Calculated properties

[LDA] Ga3AlSe3S (space group P3m1): computed widest gap near the Fermi level = 1.031 eV, computed gap between filled and empty levels = 1.031 eV
[r2SCAN] RbTlO (space group C2/m), (010) surface, 11.0 Å film: ionization energy = 3.2 eV